Computed values

Crystal  Symmetry  Case  Method  Remark  Result
Ga2O3 with an amorphous structure  -  Ga atom (neighbours O at 1.82, 1.88 and 1.88 Å; nearest metal Ga at 3.15 Å; 1.83 Å from the defect) with the most spin in its sphere at an O vacancy (charge +1; the missing O was bonded to 3 Ga; nearest metals Ga at 1.8 Å, Ga at 1.9 Å, Ga at 2.2 Å, Ga at 3.4 Å and Ga at 3.5 Å)  r2SCAN  a learned potential made the glass; this form is never the stable one in HSE06  s contribution to the local spin moment in the PAW sphere 0.128 electrons; n_p↑ − n_p↓ within the atomic PAW sphere 0.119 electrons; atomic d spin population ρ_d within the PAW radius 0.006 electrons
gas-phase reaction [La(NEt2)3]2 → 2 La(NEt2)3  -  -  a collision-limit estimate on r²SCAN-D4//PBE0-D3(BJ)  not checked against measurements  upper-bound log10 k(p→∞) at 200 °C, with k in s⁻¹ 0.1; upper-bound log10 k(p→∞) at 300 °C, with k in s⁻¹ 3.8; upper-bound log10 k(p→∞) at 400 °C, with k in s⁻¹ 6.4
SiH3 adsorbed on Si-terminated hexagonal MoSi2(10-11)  -  -  r²SCAN+rVV10//rev-vdW-DF2  the same calculation in rev-vdW-DF2 missed its lab check; some starts fell apart, so it may be short-lived  ΔE_form (ref. SiH4(g) and H2(g)) -0.92 eV
bare NiAl(110) following fluorine adsorption, 17.3 × 10¹⁴ cm⁻² F added  -  0.92 nm^2 surface supercell  r²SCAN+rVV10  a rebuilt layer, which a real surface needn't reach; from a provisional projection  pre-modification ⟨ICOHP(Al–Ni)⟩ over unbroken backbonds of outward-displaced surface Al coordinated by 4 added F -1.63 eV; average ICOHP(Al–Ni) after modification over the back bonds that remain intact for a lifted surface Al bound to 4 added F -1.96 eV
B-doped Si3Ge (P-4m2, 1.56% of Ge sites substituted, 1.9×10²⁰ cm⁻³)  -  ordered-alloy model without spin-orbit coupling, periodic arrangement of neutral dopant atoms, undoped bulk r2SCAN cell dimensions  r2SCAN  the same calculation in HSE06 missed its lab check  optical hole mass with E_F shifted rigidly in the undoped host bands to give the same hole count 0.315 m_e; rigid-band unscreened plasma energy of the pristine host at equal hole density 0.908 eV
amorphous-phase GeS2  -  one Ar atom  r²SCAN+rVV10  not checked against measurements; a learned potential made the glass  E(host + gas) − E(host) − E(free gas) at the most stable site (median of 5 cells) -0.19 eV; median solution energy over 5 cells with zero-point correction (most favourable site in each, relative to the free gas, negative if bound) -0.18 eV
IGZO (ZnInGaO4)  R3m  Mg_i defect, modeled as ordered, net charge +2 per defect, ignoring phonon scattering by free carriers, mean over all directions  PBEsol (partly with r²SCAN force constants) + T-matrix and Boltzmann transport  the same calculation in r2SCAN missed its lab check on dopants that give free carriers; the defect's scattering is probably a little low; the real, disordered material conducts heat much less well  critical defect density n_c for a 10% loss of lattice thermal conductivity (LTC) at 300 K 3.3e+19 cm⁻³; critical defect density n_c for a 50% loss of lattice thermal conductivity (LTC) at 300 K 8.5e+20 cm⁻³
gaseous IrO2(OH)2⁻  -  singlet, anion of: dihydroxodioxoiridium  B2GP-PLYP-D3(BJ)//ωB97X-D3(BJ)  -  electronic energy difference (triplet minus singlet) 0.68 eV
the gas-phase dissociative ionization e⁻ + Ir(C2H4) → Ir + C2H4⁺ + 2 e⁻  -  -  r²SCAN-D4//ωB97X-D3(BJ)  not checked against measurements; includes a large, rough spin-orbit shift  thermodynamic energy threshold E_thr at 0 K 12.38 eV
amorphous SiO2 surface with an OH density of 4.1 nm⁻²  -  reaction Ru(dmbd)(CO)3 → Ru(dmbd)(CO)2* + CO (Ru(dmbd)(CO)3 = tricarbonyl(2,3-dimethylbutadiene)ruthenium) at a full inhibitor layer of butylphosphonic acid (bound by BuPO3H2 + OH* → PC4H10O3* + H2O; 3.4 per nm²), 1.45 nm² supercell, gas pressure 10 Pa  transition-state theory on ωB97M-V//r²SCAN+rVV10  not checked against measurements; from a constrained structure, not a true saddle; one patch of a glass that a learned potential made; the slab has a lower form; with estimated vibrations  log10 of the first-order rate constant for reaction of the adsorbed species, in s⁻¹, at 250 °C -34.3
H-transfer step from adsorbed CH3NC(CH3)NCHO to the Cu(111) surface, CH3NC(CH3)NCHO* → CH3NC(CH3)NCO* + H*  -  -  RPBE//rev-vdW-DF2  not checked against measurements  surface reaction energy ΔE, each adsorbate in its own cell 0.80 eV
amorphous Al2O3 surface with an OH density of 7.2 nm⁻²  -  reaction O-H* + MoO2Cl2 → O-MoO2Cl* + HCl at a full inhibitor layer of benzotriazole (bound by benzotriazole + OH* → C6H4N3* + H2O; 3.6 per nm²), less one molecule per cell,, 1.11 nm² supercell, gas pressure 10 Pa  transition-state theory on r²SCAN+rVV10  not checked against measurements; one patch of a glass that a learned potential made; the slab has a lower form; with estimated vibrations  Arrhenius activation energy referenced to the adsorbed state at 400 °C 0.95 eV; log10 A (s⁻¹), reaction from the adsorbed state, 400 °C 13.2; log10 of the first-order rate constant for reaction of the adsorbed species, in s⁻¹, at 400 °C 6.1; log10 of the backward rate constant (s⁻¹) at 400 °C 11.3; log10 of the reaction probability per surface collision at 400 °C -2.7
the gas-phase dissociative ionization e⁻ + AsPhCl2 → AsPhCl + Cl⁺ + 2 e⁻  -  -  ωB97M-V//ωB97X-D3(BJ)  not checked against measurements  thermodynamic energy threshold E_thr at 0 K 16.18 eV
the gas-phase abstraction Si(OCH3)4 + H → Si(OCH2)(OCH3)3 + H2  -  -  r²SCAN-D4//ωB97X-D3(BJ)  the same calculation in ωB97M-V missed its lab check on activation energies  activation enthalpy at 298 K relative to the separated reactants on the doublet surface -2.9 kJ/mol
wurtzite AlN with 16.7% Sc on the cation sublattice  -  (0001) epitaxial film, +1% biaxial strain, alloy modeled by one Al40Sc8N48 SQS  r²SCAN+rVV10  -  theoretical density 3.303 g/cm³; effective polar phonon frequency normal to the c axis 631 cm-1; effective polar optical phonon frequency parallel to the c axis 534 cm-1
monoclinic hafnium(IV) oxide  -  Ir_Hf defect, N↑ − N↓ equivalent to 0 μB at q = -1 and 1 μB at q = -2  HSE06  a lower electronic state was found; one charge is never the lowest (negative U); one vibration describes it poorly; such values missed their lab check  S_HR in charge state -1, from the geometry of charge state -2 120; effective phonon frequency ħΩ for charge state -1 in the -1/-2 configuration coordinate diagram 26 meV; effective phonon frequency ħΩ for charge state -2 in the -1/-2 configuration coordinate diagram 16 meV
the reaction SiBr2Cl* → SiBrCl* + Br* on Si-terminated Mo3Si(110)  -  -  RPBE//rev-vdW-DF2  -  activation barrier relative to the adsorbed reactant 0.24 eV
Zn at the Σ3 (111)[1-10] symmetric tilt grain boundary in bcc Mo  -  one solute atom per 0.69 nm²  PBEsol  only its sign in r2SCAN was checked against measurements  effect of solute on work of separation, per solute atom, Rice-Wang (positive = cohesion-enhancing, negative = embrittling), without solute rearrangement to other surface sites -0.77 eV
nonpolar orthorhombic Pbcn HfO2 co-doped with 3.12% Y on the cation sublattice and 1.56% F on the anion sublattice  -  cell and ions relaxed to zero stress, single Hf31YO63F SQS cell  HSE06 on r²SCAN+rVV10 geometries  not checked against measurements  ΔE relative to the polar Pca2_1 phase 3.7 meV per formula unit
oxidative attack of H2O2 on the Ga–As bond of the Ga(OH)2(H2O)–AsH2 cluster model of GaAs in water  -  1 further explicit water, etchant at 1 mol/L, multistep oxidation  PBE0-D3(BJ)/SMD//B3LYP-D4  this method missed its lab check; includes the metal's uptake of water; the metal may hold too few waters  free energy of the pre-reaction complex with respect to the isolated reactants at 25 °C -0.9 kJ/mol; Gibbs energy of the first transition state relative to the separated reactants (As-O forms, O-O breaks and 2 H transfers, 25 °C) 89.5 kJ/mol; Gibbs energy of the intermediate relative to the separated reactants (with the bond whole and no new group other than water on the metal after the oxidant has split, 25 °C) -278.1 kJ/mol; G_rel of the product complex (25 °C, reference: infinitely separated reactants) -300.1 kJ/mol
six-coordinated surface site of ScF3(100)  -  reaction Sc* + F* + HCl(g) → ScCl* + HF(g) at a top Sc atom (originally bonded to 6 F), 1.62 nm^2 surface supercell  rev-vdW-DF2//r²SCAN+rVV10  not checked against measurements  ligand uptake energy (negative = exothermic) 0.13 eV
oxygen vacancy near the Si4O5N2/Si(001) interface  -  z = 0.6 Å into a-Si4O5N2 (z = 0 at interface 1), bonding neighbors: 2 Si  HSE06  one site in one model; one charge is only metastable; this method missed its lab check  thermodynamic charge-state transition energy (-1/-2) measured from the valence band top of amorphous Si4O5N2 4.41 eV; E_c − E(-1/-2), amorphous Si4O5N2 1.59 eV
a 5-atom Mo cluster on bare TaC(100)  -  lowest form found, unreacted with the surface  r²SCAN+rVV10  this method missed its lab check  cluster binding energy per atom vs. separated adatoms on the surface (positive = bound) 1.55 eV; energy required to detach a single atom from the cluster onto the bare surface as an isolated adatom 1.29 eV; formation energy per metal atom (reference: bulk metal) 1.44 eV; per-atom atomization energy of the supported cluster, to free atoms and the bare surface 4.55 eV; reaction energy for dissociation into adsorbed fragments of 3 and 2 atoms 2.47 eV
regular Si-O bond near the interface of monoclinic HfO2(001) on amorphous SiO2  -  0.6 Å into the amorphous SiO2 from interface 1, total charge 0, reaction: Si-O + H2 → Si-H + H-O  RPBE  one path at one site in one model; the bonds that change differ from those named; may include a change elsewhere in the stack; not checked against measurements  E_FS − E_IS 1.50 eV